Computed values

Q: What does PET-OMat-S (machine-learned potential) give for TaNbPt4Al10 (space group Cmmm) (remark: doubtful: the cells may differ in a second way, such as a distortion that only some of them made, so their differences needn't come from the stated change)?
A: The mixing enthalpy with respect to I4/mmm NbPt2Al5 and I4/mmm TaPt2Al5 is 10.35 meV per atom.